Computed values

[PBEsol] orthorhombic Gd2MnFe2 (space group Immm): density = 9.407 g/cc, avg. NN distance rNN = 2.503 Å, unit-cell edge length a = 3.737 Å, cell length b = 5.083 Å, c-axis lattice parameter = 8.942 Å, Fe-site bond length averaged over the 10 nearest neighbours = 2.705 Å
[r2SCAN] Ti3ZnC (space group P63/mmc): density = 5.243 g/cc, avg. NN distance rNN = 2.248 Å, unit-cell edge length a = 5.775 Å, c-axis lattice parameter = 4.846 Å, C-site bond length averaged over the 6 nearest neighbours = 2.088 Å